DFT results

- Ag at the Σ7 (321)[-111] symmetric tilt grain boundary in fcc Cu, one solute atom per 0.96 nm²: DFT-PBEsol (remark: the same calculation in r2SCAN missed its lab check) min E_seg vs. substitutional solute in bulk Cu (E_seg < 0: segregation favored) -0.54 eV